DFT results

[r2SCAN+rVV10] a rearranged form of amorphous HfO2 with F, after replacing 3.3 O per nm² by 2 F each, 1.20 nm² cell (remark: a rebuilt layer, which a real surface needn't reach; from a provisional projection; one patch of a glass that a learned potential made; the slab may be too thin): mean ICOHP before surface modification of the Hf–F and Hf–O backbonds that stay unbroken (surface Hf that binds 2 of the added F atoms) = -4.65 eV, mean back-bond ICOHP after the modification step for surface hafnium bearing 2 added F (intact bonds to fluorine and oxygen only) = -4.64 eV
[r2SCAN+rVV10] fluorinated ZrO2(-111) (monoclinic, rearranged, with F) + 4.5 adsorbed HF per nm², cell area 1.33 nm² (remark: a rebuilt layer, which a real surface needn't reach; from a provisional projection): mean ICOHP before surface modification of the Zr–F and Zr–O backbonds that stay unbroken (surface Zr that binds 1 of the added F atoms) = -3.83 eV, mean back-bond ICOHP after the modification step for surface zirconium bearing 1 added F (intact bonds to fluorine and oxygen only) = -3.70 eV